{"formula": "OH-terminated amorphous InGaZnO4 (6.9 OH nm⁻²)", "case": "reaction [C4H9S]* + HfCl4 → Cl* + [C4H9S]HfCl3 at a full inhibitor layer of butanethiol (bound by BuSH + OH* → C4H9S* + H2O; 5.2 per nm²), 1.16 nm² periodic slab model", "xc": "optB88-vdW//r2SCAN+rVV10", "remark": "not checked against measurements; from a constrained structure, not a true saddle; one patch of a glass that a learned potential made; the slab has a lower form", "apparent activation energy relative to the separated reactants [eV]": -0.29, "Ea from the adsorbed state [eV]": 0.22}
{"formula": "gas-phase dissociative ionization e⁻ + S(OH)(OEt) → S(OEt)⁺ + OH + 2 e⁻", "xc": "r2SCAN-D4//ωB97X-D3(BJ)", "remark": "not checked against measurements", "Eth (thermochemical, 0 K) [eV]": 11.50}
{"formula": "bare buckled-dimer Ge(100)-p(2×2) vs a-SiO2 (4.1 OH/nm²)", "case": "initial uptake of SnCl4 with no inhibitor, p_precursor = 10 Pa", "xc": "transition-state theory on r2SCAN+rVV10 (no better than guessing on published processes)", "remark": "this method missed its lab check on sticking probabilities; first steps on ideal surfaces, not a film's selectivity; one patch of a glass that a learned potential made; the slab has a lower form; this approach missed its lab check on selectivity; uptake on SiO2 may be too low; uptake on bare Ge may be too high", "log10 of the ratio of the uptake rate on bare Ge to that on SiO2 at 250 °C": 4.3, "log10 of the ratio of the uptake rate on bare Ge to that on SiO2 at 400 °C": 4.3, "log10 of the ratio of the uptake rate on bare Ge to that on SiO2 at 550 °C": 4.2}
{"formula": "bare amorphous Al2O3 substrate", "case": "Cl atom (bonded to Al of the surface) of reacted TiCl4 (split into Cl3Ti (on Al and O) and Cl (on Al)), θ = 0.90 nm⁻²", "xc": "HSE06 ΔSCF on r2SCAN+rVV10 geometries", "remark": "its lab check passed, but had no case like this; one small patch, and a learned potential made the glass; other products may be lower", "Cl 2p3/2 core ionization energy (relative to the vacuum level of the surface with no adsorbate, calibrated using one experimental peak) [eV]": 204.24}
{"formula": "silicon-I", "case": "pair made of a substitutional B dopant and a substitutional S dopant, charge +1, C3v symmetry, local vibrational mode: the only one, 2-fold degenerate", "xc": "DFT-r2SCAN", "Δω_harm (¹¹B→¹⁰B at defect B) [cm⁻¹]": 26.4}
{"formula": "the gas-phase insertion MoO2F2 + SiH2 → MoO2(SiH2F)F", "xc": "ωB97X-D3(BJ)", "remark": "a species has a lower, rearranged form", "entropy of reaction at 298 K and 1 bar [J/(mol K)]": -135.9, "ZPE contribution to the enthalpy of reaction [kJ/mol]": 15.7}
{"formula": "antipolar orthorhombic (Pbca) HfO2 with Sc on 3.12% of the cation sites and Nb on 3.12% of the cation sites", "case": "stress-free, one quasi-random Hf30ScNbO64 cell", "xc": "r2SCAN+rVV10", "ECN of O": 3.4, "d_mean(O), bond length [Å]": 2.128}
{"formula": "SiOₓ (amorphous, x = 1.5, cell formula Si44O66)", "case": "reaction Si-Si + H2O → Si-OH + H-Si of one molecule with one Si-Si bond, at one 2.41 Å bond picked for a low transition state, with the attacked Si bonded to 2 O and 2 Si, and the leaving Si to 4 Si at angles of 97°, 118° and 121° to the bond, at the transition state", "xc": "r2SCAN+rVV10", "remark": "the glass is a bond-switching model", "imaginary frequency ν‡ with the rest of the glass network frozen [cm⁻¹]": 417, "distance between the attacked and leaving Si atoms [Å]": 3.34, "distance from the molecule-derived O to the attacked Si site [Å]": 1.76, "separation of the migrating hydrogen from the molecule-derived oxygen [Å]": 1.11, "interatomic distance between the departing Si and the migrating H [Å]": 1.85}
{"formula": "the gas-phase reaction Ir(MeCp)(C2H4)2 + H2 → IrH(C2H4)2 + MeCpH", "xc": "r2SCAN-D4//PBE0-D3(BJ)", "remark": "not checked against measurements", "ΔrH(298 K) [kJ/mol]": 177.8}
{"formula": "gaseous YBr", "case": "name: yttrium monobromide", "xc": "B2GP-PLYP-D3(BJ)//ωB97X-D3(BJ)", "remark": "not checked against measurements; spin-contaminated", "vertical electron affinity EA_v [eV]": 0.43}
{"formula": "monoclinic hafnium oxide", "sg": "P21/c", "case": "migration of the Sn interstitial, path: the lowest for long-range travel within one plane, charge +4", "xc": "DFT-r2SCAN", "remark": "a rival form or path lies close; not checked against measurements", "ΔP_min, lowest principal value of the transition-state elastic dipole tensor less the orientational average of the ground-state one (P > 0 for expansion) [eV]": 2.0, "middle eigenvalue of ΔP = P_saddle − ⟨P_ground state⟩, with ⟨ ⟩ the average over orientations (positive for lattice expansion) [eV]": 10.4, "largest principal value of the saddle-point elastic dipole tensor relative to the orientationally averaged ground-state dipole tensor (positive for lattice expansion) [eV]": 20.4}
{"formula": "isolated neutral Li–Mn diatomic system", "case": "lowest of the calculated electronic states", "xc": "scalar-relativistic r2SCAN", "energy gap between the two lowest electronic configurations found at 0.07 Å [eV]": 0.18, "energy gap between the two lowest electronic configurations found at 0.1 Å [eV]": 0.19, "energy gap between the two lowest electronic configurations found at 0.125 Å [eV]": 0.20, "energy gap between the two lowest electronic configurations found at 0.15 Å [eV]": 0.29, "energy gap between the two lowest electronic configurations found at 0.2 Å [eV]": 0.84, "energy gap between the two lowest electronic configurations found at 1.1 Å [eV]": 0.62}
{"formula": "the reaction N(CH3)3* → CH3N(CH2)CH3* + H* on Al-terminated θ-CuAl2(001)", "xc": "harmonic transition-state theory on rev-vdW-DF2", "remark": "this method missed its lab check on barriers", "log10 of the rate constant of the forward reaction in s⁻¹ at 200 °C": -1.1, "log10 of the rate constant of the forward reaction in s⁻¹ at 300 °C": 1.3, "log10 of the rate constant of the forward reaction in s⁻¹ at 400 °C": 3.0, "common logarithm of the rate constant of the back reaction in s⁻¹ per site, at 300 °C and unit coverages": 2.3, "log10 of the reaction probability per incident gas molecule at 300 °C": -7.6}
{"formula": "wurtzite ZnO", "sg": "P63mc", "case": "Rh on Zn's site, in the growth that favours it most, with chemical potentials relative to the elements of 0 eV for Rh and -1.7 eV for Zn", "xc": "r2SCAN with HSE06 band edges", "remark": "an unsure finite-size correction; not checked against measurements", "formation energy (charge +3, Fermi level at VBM) [eV]": -0.57}
{"formula": "pristine W(110)", "case": "reaction HfCp(NMe2)3 → C11H22HfN3* + H* (by C-H scission; HfCp(NMe2)3 = (cyclopentadienyl)tris(dimethylamido)hafnium) at a full inhibitor layer of CF3COOH (bound by CF3COOH → C2OF3* + O* + ½ H2; 3.4 per nm²), cell footprint 1.48 nm², gas pressure set to 10 Pa", "xc": "transition-state theory on rev-vdW-DF2//r2SCAN+rVV10", "remark": "not checked against measurements; the adsorbed precursor is ionized, so this holds only at about one per cell; with estimated vibrations", "log10 k_fwd (k_fwd in s⁻¹, adsorbed reactant) at 250 °C": 10.5}
{"formula": "the reactant complex of the gas-phase oxidative addition Ru(cymene) + HI → RuH(cymene)I", "case": "triplet; cymene: p-cymene", "xc": "PBE0-D3(BJ)//ωB97X-D3(BJ) (ωB97X-V for some structures)", "remark": "not checked against measurements", "relative enthalpy ΔH at 298 K (isolated reactants taken as zero) [kJ/mol]": -84.6}
{"formula": "beta-silicon nitride", "case": "pair made of a H interstitial defect and an O interstitial defect, total spin moment of 1 μB in the -2 charge state and 0 μB in the -3 charge state, with a metastable structure in the -3 charge state", "xc": "DFT-HSE06", "remark": "one charge is never the lowest (negative U); the pair isn't bound at some charges", "offset ΔQ of the potential energy curve minima for charge states -2 and -3 [amu^½ Å]": 2.65, "maximum displacement of any atom between the q = -2 and q = -3 geometries [Å]": 0.26}
{"formula": "EtSH/MgO(100) (clean surface)", "case": "undissociated, 0.71 molecules/nm²", "xc": "r2SCAN+rVV10", "remark": "not checked against measurements", "E_slab+ads − E_slab − E_ads,free [eV]": -0.54}
{"formula": "HfSiO4", "sg": "I41/amd", "case": "La on Hf's site, in its lowest form at each charge", "xc": "DFT-HSE06", "remark": "the supercell may bias an open shell's anisotropy; not checked against measurements", "formation energy change ΔE_form of the defect in charge state 0 for a -1.5% hydrostatic change in cell volume [meV]": 404, "formation energy change ΔE_form of the defect in charge state 0 for a +1.5% hydrostatic change in cell volume [meV]": -398, "formation energy at -2% (001) biaxial strain relative to the unstrained crystal, q = 0 [meV]": 666, "formation energy at +2% (001) biaxial strain relative to the unstrained crystal, q = 0 [meV]": -594, "ΔE_form (-1% strain, uniaxial stress ∥ [100], q = 0, most stable orientation) [meV]": 139, "ΔE_form (+1% strain, uniaxial stress ∥ [100], q = 0, most stable orientation) [meV]": -161}
{"formula": "Rh(CH3C(O)CHC(CH2)O)(CO)2 adsorbed on Rh(111)", "xc": "RPBE//rev-vdW-DF2", "remark": "the same calculation in rev-vdW-DF2 missed its lab check", "ΔEf [Rh(s), CH4(g), H2O(g), H2(g) reference] [eV]": 9.79}
{"formula": "amorphous indium gallium zinc oxide with an atomic ratio of In:Ga:Zn = 2:1:2", "case": "O atom (bonded to 1 In and 3 Zn; 3.50 Å from the defect) at an O vacancy holding two H (charge 0; as two H on metals; the missing O was bonded to 1 In, 1 Ga and 2 Zn; nearest metals Zn at 2.0 Å, Zn at 2.0 Å, Ga at 2.5 Å, In at 2.8 Å and Zn at 3.1 Å)", "xc": "DFT-r2SCAN", "remark": "not checked against measurements; a learned potential made the glass; includes a lasting rearrangement of the glass; with the core hole its sign may differ", "initial-state O 1s core-level shift (CLS) from the mean O binding energy in the defect-free film [eV]": 0.38, "initial-state O 1s core-level binding energy shift relative to the same atom in the defect-free structure [eV]": 0.23}
{"formula": "rock salt Al0.67Sc0.33N with Ca on 8.33% of the cation sites and O on 8.33% of the anion sites", "case": "stress-free, one quasi-random Al28Sc16Ca4N44O4 cell", "xc": "r2SCAN+rVV10", "remark": "the same calculation in HSE06 missed its lab check", "calculated VBM–CBM gap (counting any defect levels) [eV]": 1.9}
{"formula": "Ru(0001) with a terrace Cl density of 1.0 per nm²", "case": "etch step *RuCl + *Cl → RuCl2(g) (the Ru is an adatom, and takes Cl from the terrace), in-plane supercell area: 1.01 nm2", "xc": "rev-vdW-DF2//r2SCAN+rVV10", "remark": "not checked against measurements; a higher saddle may lie on the way", "ΔE‡ [eV]": 0.59, "reverse barrier from the adsorbed products [eV]": 0.38}
{"formula": "lone P atom on a substrate-free monolayer of hexagonal BN with one vacant N site", "case": "the relaxed defect's two sides differ, and one is called the upper", "xc": "RPBE-D3(0) on r2SCAN+rVV10 geometries", "remark": "r2SCAN+rVV10 missed the one such barrier measured; partly strain, at r2SCAN+rVV10's lattice constant", "ETS for permeation (relative to the free atom) [eV]": -4.30, "energy relative to an adatom on the pristine sheet (at the transition state for passing through) [eV]": -4.16}